monoclinic MgCuInS$_3$ (Cm, monoclinic) / GGA-PBEsol / elastic Debye temperature: 290.5 K
MgCd2Hg2Se5 (I-4m2) / HISS / elastic Debye temperature: 186.8 K
triclinic Rb$_2$I$_2$BrCl (P$\bar{1}$, triclinic), SL with (m, n) = (2, 2) / GGA-PBEsol / elastic Debye temperature: 101.5 K
tetragonal LaHfRh$_2$ (P4/mmm, tetragonal) / HISS / elastic Debye temperature: 205.5 K
K4CdAs2 (R-3m) / GGA-PBEsol / elastic Debye temperature: 170.5 K
orthorhombic HgZnSe$_2$ (Pna2$_1$, orthorhombic) / Stillinger-Weber (force field) / elastic Debye temperature: 205.2 K
rhombohedral KMg$_2$BO$_3$Br$_2$ (R32, rhombohedral) / GGA-PBEsol / elastic Debye temperature: 263.6 K
tetragonal CaAg$_2$TiS$_4$ (I$\bar{4}$, tetragonal) / GGA-PBEsol / elastic Debye temperature: 142.3 K
trigonal Rb$_2$NaRhI$_6$ (P$\bar{3}$m1, trigonal) / GGA-PBEsol / elastic Debye temperature: 90.46 K
tetragonal Li$_2$MgZnAs$_2$ (P$\bar{4}$m2, tetragonal) / BLYP / elastic Debye temperature: 402.6 K
Ta4CN3 (P2/m) / GGA-PBEsol / elastic Debye temperature: 564.1 K
rhombohedral LaTaAs$_2$ (R$\bar{3}$m, rhombohedral) / GGA-PBEsol / elastic Debye temperature: 294.8 K
CsCd4P2As (P4/mmm) / SG4 / elastic Debye temperature: 195.4 K
ScKTe2 (P-3m1) / vdW-DF2 / elastic Debye temperature: 211.1 K
rhombohedral Zr$_2$CO (R$\bar{3}$m, rhombohedral) / GGA-PBEsol / elastic Debye temperature: 596.0 K
orthorhombic MgCd$_2$ZnTe$_4$ (Pmm2, orthorhombic) / GGA-PBEsol / elastic Debye temperature: 177.2 K